First-principles data

Aniline adsorbed on (101)-oriented α-cristobalite SiO<sub>2</sub> capped with 4.9 Cl atoms per nm² of surface (1.63 nm² cell, gas at 10 Pa) was studied in transition-state theory on ωB97M-V//r2SCAN+rVV10 (remark: not checked against measurements), where its log10(equilibrium coverage) of the molecularly adsorbed species at 250 °C, as a fraction of sites and with reactions neglected equals -8.5.